Computed values

r2SCAN predicts that ZrTiSbAs (No. 164) has an ω$_p$ of 2.28 eV, an RMS Fermi velocity of 3.35 ×10⁵ m/s, a resistivity–mean free path product (ρλ) of 34.3 ×10⁻¹⁶ Ω m², a ħω_p,min of 1.90 eV, a max. plasma freq. of 2.45 eV and a ρ$_{0λ}$ along the best axis of 29.7 ×10⁻¹⁶ Ω m². r2SCAN predicts that Pd$_8$TeSe$_2$ (No. 12) has an ω$_p$ of 3.31 eV, an RMS Fermi velocity of 3.59 ×10⁵ m/s, a resistivity–mean free path product (ρλ) of 17.4 ×10⁻¹⁶ Ω m², a ħω_p,min of 3.00 eV, a max. plasma freq. of 3.77 eV and a ρ$_{0λ}$ along the best axis of 14.6 ×10⁻¹⁶ Ω m². r2SCAN predicts that KLi$_2$Au$_2$As$_2$ (No. 166) has an ω$_p$ of 3.96 eV, an RMS Fermi velocity of 9.32 ×10⁵ m/s, a resistivity–mean free path product (ρλ) of 29.4 ×10⁻¹⁶ Ω m², a ħω_p,min of 0.15 eV, a max. plasma freq. of 4.85 eV and a ρ$_{0λ}$ along the best axis of 19.6 ×10⁻¹⁶ Ω m². r2SCAN gives Y8Si5As (I-4) an ω$_p$ of 1.60 eV, an RMS Fermi velocity of 1.70 ×10⁵ m/s, a resistivity–mean free path product (ρλ) of 35.4 ×10⁻¹⁶ Ω m², a ħω_p,min of 1.55 eV, a max. plasma freq. of 1.70 eV and a ρ$_{0λ}$ along the best axis of 32.2 ×10⁻¹⁶ Ω m².